Q: What does DFT-r2SCAN give for BaAu2Sn (R-3m)?
A: The field gradient Vzz (Au) is 21.8 ×10²¹ V/m² and the field gradient's asymmetry (Au) is 0.00.

Task: estimate the DFT-r2SCAN result for RuRh₂Pt (R3̄m).
Answer: field gradient Vzz (Pt) 1.45 ×10²¹ V/m² and field gradient's asymmetry (Pt) 0.00

Task: estimate the DFT-r2SCAN result for Ba₂PtCu₃Sb₄ (P4̄m2).
Answer: field gradient Vzz (Pt) 1.37 ×10²¹ V/m² and field gradient's asymmetry (Pt) 0.00

Q: What does r²SCAN+rVV10 give for LaY₂Sb₂ (P4/mbm)?
A: The field gradient Vzz (Sb) is -6.68 ×10²¹ V/m², the field gradient's asymmetry (Sb) is 0.84, the quadrupole coupling size (Sb) is 87.7 MHz and the highest NQR line (Sb) is 23.8 MHz.

Task: estimate the DFT-r2SCAN result for Hf₇AuC₅ (Cmcm).
Answer: field gradient Vzz (Au) 33.4 ×10²¹ V/m², field gradient's asymmetry (Au) 0.64, quadrupole coupling size (Au) 442 MHz and highest NQR line (Au) 236 MHz

Q: What does DFT-r2SCAN give for Ba₂Pt₄AuAs₃ (P4̄m2)?
A: The field gradient Vzz (Au) is 9.66 ×10²¹ V/m² and the field gradient's asymmetry (Au) is 0.00.

Task: estimate the DFT-r2SCAN result for Fe₃Rh₄Ir₂ (C2/m).
Answer: field gradient Vzz (Ir) 2.40 ×10²¹ V/m², field gradient's asymmetry (Ir) 0.38, quadrupole coupling size (Ir) 47.3 MHz and highest NQR line (Ir) 24.2 MHz

Task: estimate the DFT-r2SCAN result for Zr₃RhPt₂ZnIn₂ (Amm2).
Answer: field gradient Vzz (Pt) 34.4 ×10²¹ V/m² and field gradient's asymmetry (Pt) 0.22

Q: What does DFT-r2SCAN give for LaPtAuCd2 (I4mm)?
A: The field gradient Vzz (Au) is -29.5 ×10²¹ V/m², the field gradient's asymmetry (Au) is 0.00, the quadrupole coupling size (Au) is 390 MHz and the highest NQR line (Au) is 195 MHz.

Q: What does r²SCAN+rVV10 give for La5AuS4 (C2/m)?
A: The field gradient Vzz (Au) is 9.22 ×10²¹ V/m², the field gradient's asymmetry (Au) is 0.65, the quadrupole coupling size (Au) is 122 MHz and the highest NQR line (Au) is 65.1 MHz.

Q: What does DFT-r2SCAN give for BaMg2PtGe (I4mm)?
A: The field gradient Vzz (Pt) is -26.0 ×10²¹ V/m² and the field gradient's asymmetry (Pt) is 0.00.

Q: What does DFT-r2SCAN give for VCo2Pt8 (C2/m)?
A: The field gradient Vzz (V) is -0.69 ×10²¹ V/m², the field gradient's asymmetry (V) is 0.98 and the field gradient Vzz (Co) is -1.85 ×10²¹ V/m².